r²SCAN gives YScIn₂N₄ (yttrium scandium indium nitride) (space group C2/m) (-1.2% biaxial strain in the (001) plane) a cell parameter a of 10.64 angstrom, a lattice parameter b of 3.296 angstrom, a lattice constant c of 5.845 angstrom, a volumetric mass density of 6.894 g/cc, a mean distance to the closest neighbouring atom of 2.284 angstrom and a shortest In–X distance (X in the first shell) of 2.280 angstrom.
r²SCAN+rVV10 predicts that Pb2SnBr6 (space group R-3m) (at 3 GPa) has a cell volume per atom of 30.8 Å3/atom.
HSE gives Ti₃PtN (titanium platinum nitride) (space group Pm3̄m) a theoretical band gap E_g of 0.00 eV.
GGA-PBEsol gives the Ta-Pt-Ga compound TaPtGa (space group F4̄3m) a frequency of the lowest Γ-point optical mode (negative values denote imaginary frequencies) of 174.1 1/cm and a birefringence n_∥ − n_⊥ relative to the optic axis of 0.000.
GW (G₀W₀@r²SCAN) gives Cd₃Zn₄O₇ (cadmium zinc oxide) (space group R3m) a theoretical smallest direct gap of 0.713 eV.
GGA-PBEsol predicts that NiAuTe (space group F-43m) has a ΔE_f of -0.03 eV/atom.
HSEsol predicts that PbHg2Zn2Se5 (space group I-4m2) has a theoretical smallest direct gap of 1.244 eV and a direction-averaged hole mass m_h (harmonic mean) of 0.779 m0.
GGA-PBEsol predicts that the Ti-W compound Ti₄W₅ (space group P3̄m1) has a ΔE_f of 0.01 eV/atom.
PET-MAD-S 1.6 (machine-learned potential) gives the Ta-Pt-Ag compound Ta₂PtAg₃ (space group R3̄m) a frequency of the lowest Γ-point optical mode (negative values denote imaginary frequencies) of -56.14 1/cm.
r²SCAN gives Ta3Nb4 (space group I4/mmm) (+1.5% biaxial strain in the (110) plane) a frequency of the lowest Γ-point optical mode (negative values denote imaginary frequencies) of 27.51 1/cm.
vdW-DF3-opt2 gives the Ca-Sc-Ga compound CaScGa (space group P4/nmm) a cell volume per atom of 25.3 Å3/atom.
r²SCAN gives the Ti-Ir-Rh-Pt compound TiIrRhPt (space group Pmmm) a density of states within about 0.2 eV of the Fermi energy of 0.450 states/eV per atom and a mean carrier speed at the Fermi energy of 5.594 10⁵ m/s.
HSE12s predicts that Ti₃NbMoSi₃ (titanium niobium molybdenum silicide) (space group P4mm) (on the lattice of Ti3NbMoAl3) has a density of states within about 0.2 eV of the Fermi energy of 0.335 states/eV per atom, a spin polarization P close to the Fermi level of -9.16 % and a largest atomic spin magnetic moment of 0.828 μB.
MACE-MPA-0 (machine-learned potential) gives MgZnCdS₃ (magnesium zinc cadmium sulfide) (space group P1) a cell volume per atom of 23.0 Å3/atom.
PBEsol+SOC gives HoCo₃B₂ (holmium cobalt boride) (space group P6/mmm) (+1.5% uniaxial strain along [11-20]) (remark: doubtful: the cells may be in different spin or electronic states, so their differences needn't come from the stated change) a density of states within about 0.2 eV of the Fermi energy of 1.221 states/eV per atom and a largest orbital moment magnitude on any atom of 3.197 μB.
SG4 predicts that Ti₄MoV₃C₄ (titanium molybdenum vanadium carbide) (space group R3m) has a cell volume per atom of 11.9 Å3/atom.